Simulation summary

compound; symmetry; case; theory; remark; calculated band gap [eV]; experiment
Co3 Nb1 Si4; R3; -; LDA (VWN); -; 0.00; -
vacancy-ordered double perovskite K₂SnCl₆; Fm-3m; -; HSE; -; 3.78; -
Cr1 N5 Ti2 Zr2; Cm; spin spiral, turn angle 120°; DFT-LDA; -; 0.00; -
Ag1 Fe2 Ga1 Te4; P1; -; HSE; "not the ground state; doubtful"; 0.32; -
Al3 As3 B1 N1; Cm; -; MS0; -; 0.00; -
Al1 Cu1 O5 Sc2; P3m1; keeping the CuGa₂AlO₅ lattice; HSE; -; 1.69; -
Pd4CuAgSn2; P4/nmm; at 4 GPa; GGA-PBEsol; -; 0.00; -
Sr2Si3O8; C2/m; -; HSE; -; 5.57; -
SnSi3O6; R3; R3 order with 50% unlike pairs; HSE; -; 1.82; -
alpha-AgSbS2; C2/c; -1.2% biaxial strain in the (100) plane; GGA-PBEsol; -; 1.02; unstrained AgSbS2 (miargyrite, C2/c): band gap 1.7 eV
Co2 Cu1 V1 Zr2; P-1; -; HSE; -; 0.00; -
C2 Si1 Ti1; P-4m2; -; MS2; -; 0.85; -